Calculated properties

orthorhombic intermetallic Ag2Au4Ga (Cmmm) | DFT (r2SCAN) | total DOS at the Fermi energy calculated with SOC: 0.28 per eV per atom
Y2Ga9Sn (P4/mmm) | DFT (r2SCAN) | total DOS at the Fermi energy calculated with SOC: 0.44 per eV per atom
orthorhombic intermetallic WCoNiRu (Pmmm) | DFT (r2SCAN) | total DOS at the Fermi energy calculated with SOC: 0.51 per eV per atom | SOC-corrected cohesive energy: 5.70 eV/atom
Sr6AgAu5 (Cmmm) | DFT (r2SCAN) | total DOS at the Fermi energy calculated with SOC: 0.66 per eV per atom
triclinic intermetallic PdAg4Au5 (P-1) | DFT (r2SCAN) | total DOS at the Fermi energy calculated with SOC: 0.28 per eV per atom
Ni3Pt2Zn4 (C2/m) | DFT (r2SCAN) | total DOS at the Fermi energy calculated with SOC: 0.48 per eV per atom | SOC-corrected cohesive energy: 3.65 eV/atom
rhombohedral Na3RhPu3S8 (sodium rhodium plutonium sulfide) (R-3m) | DFT (r2SCAN) | total DOS at the Fermi energy calculated with SOC: 0.59 per eV per atom
tetragonal Y2TaPt4Si3 (yttrium tantalum platinum silicide) (P-4m2) | DFT (r2SCAN) | total DOS at the Fermi energy calculated with SOC: 0.52 per eV per atom | SOC-corrected cohesive energy: 6.10 eV/atom
rhombohedral SrSn2Sb2 (strontium tin antimonide) (R-3m) | r2SCAN+rVV10 | total DOS at the Fermi energy calculated with SOC: 0.02 per eV per atom
cubic intermetallic HfZrIrPd (F-43m) | DFT (r2SCAN) | total DOS at the Fermi energy calculated with SOC: 0.75 per eV per atom
Y2Ru5SnSi2 (P4/mbm) | DFT (r2SCAN) | total DOS at the Fermi energy calculated with SOC: 0.30 per eV per atom
HfTaC (P3m1) | DFT (r2SCAN) | total DOS at the Fermi energy calculated with SOC: 0.80 per eV per atom | SOC-corrected cohesive energy: 7.73 eV/atom
orthorhombic Sr2BiO4 (strontium bismuth oxide) (Pbam) | DFT (r2SCAN) | total DOS at the Fermi energy calculated with SOC: 0.29 per eV per atom
TaIr3In2 (P4/mmm) | DFT (r2SCAN) | total DOS at the Fermi energy calculated with SOC: 0.54 per eV per atom
orthorhombic Y5Ge2Sb2 (Cmce) | r2SCAN+rVV10 | total DOS at the Fermi energy calculated with SOC: 0.77 per eV per atom
tetragonal intermetallic BaMg2IrIn (P4/mmm) | DFT (r2SCAN) | total DOS at the Fermi energy calculated with SOC: 0.45 per eV per atom
tetragonal intermetallic Zr3AuZn2 (P4/mmm) | DFT (r2SCAN) | total DOS at the Fermi energy calculated with SOC: 0.76 per eV per atom
tetragonal YPdAuSi2 (yttrium palladium gold silicide) (I-4m2) | DFT (r2SCAN) | total DOS at the Fermi energy calculated with SOC: 0.30 per eV per atom
monoclinic intermetallic SrAu2Al3 (C2/m) | DFT (r2SCAN) | total DOS at the Fermi energy calculated with SOC: 0.36 per eV per atom
GdPt4In (F-43m) | DFT (r2SCAN) | total DOS at the Fermi energy calculated with SOC: 0.47 per eV per atom
rhombohedral intermetallic SrPdAu2 (R-3m) | DFT (r2SCAN) | total DOS at the Fermi energy calculated with SOC: 0.29 per eV per atom
CaTaGe (P4/nmm) | DFT (r2SCAN) | total DOS at the Fermi energy calculated with SOC: 0.48 per eV per atom
monoclinic intermetallic Sr2NiSn2 (C2/m) | DFT (r2SCAN) | total DOS at the Fermi energy calculated with SOC: 0.63 per eV per atom
tetragonal La2YPt3Ge4 (lanthanum yttrium platinum germanide) (P-4m2) | DFT (r2SCAN) | total DOS at the Fermi energy calculated with SOC: 0.37 per eV per atom
monoclinic Pt8Ga2Sb (platinum gallium antimonide) (C2/m) | DFT (r2SCAN) | total DOS at the Fermi energy calculated with SOC: 0.48 per eV per atom
monoclinic ordered NiSb0.5As1.5 (Pm) | DFT (r2SCAN) | total DOS at the Fermi energy calculated with SOC: 0.38 per eV per atom
hexagonal Ti5GaSb3 (titanium gallium antimonide) (P63/mcm) | DFT (r2SCAN) | total DOS at the Fermi energy calculated with SOC: 0.51 per eV per atom
monoclinic K2Pd2USe4 (potassium palladium uranium selenide) (C2/m) | r2SCAN+rVV10 | total DOS at the Fermi energy calculated with SOC: 0.33 per eV per atom
tetragonal La2NiPd3Sb4 (lanthanum nickel palladium antimonide) (P-4m2) | DFT (r2SCAN) | total DOS at the Fermi energy calculated with SOC: 0.40 per eV per atom
CaTcIrSi2 (I-4m2) | DFT (r2SCAN) | total DOS at the Fermi energy calculated with SOC: 0.32 per eV per atom
tetragonal intermetallic TaAgAu (P4/nmm) | DFT (r2SCAN) | total DOS at the Fermi energy calculated with SOC: 0.36 per eV per atom
orthorhombic Au3Sb (gold antimonide) (Pmmn) | DFT (r2SCAN) | total DOS at the Fermi energy calculated with SOC: 0.38 per eV per atom